Simulation summary

| Compound | Symmetry | Method | Remark | ΔH_mix relative to Zr2SSe3 (Pmn21) and Zr2TeSe3 (Pmn21) [meV/atom] |
|---|---|---|---|---|
| S1 Se6 Te1 Zr4 | No. 6 | LDA | doubtful: it includes the strain energy of another functional's geometry | 0.160 |